CuPdSn₂ (Pmma, orthorhombic) was studied in PBE, where its calculated Eg equals 0.00 eV.
PtPdGe2 (Pmn21) was studied in r2SCAN+rVV10, where its density of states N(E) averaged over approximately EF ± 0.4 eV equals 0.274 states/eV per atom.
As₂BiBr₄PPd₄ (P1, triclinic) (1 + 1 superlattice) was studied in PW91 (remark: doubtful: it includes the strain energy of another functional's geometry), where its formation enthalpy equals -0.22 eV/atom.
Within vdW-DF-cx, HfN₂Ti₂Zr (P2₁, monoclinic) (2 + 2 superlattice) is found to have a density of states N(E) averaged over approximately EF ± 0.4 eV of 0.519 states/eV per atom.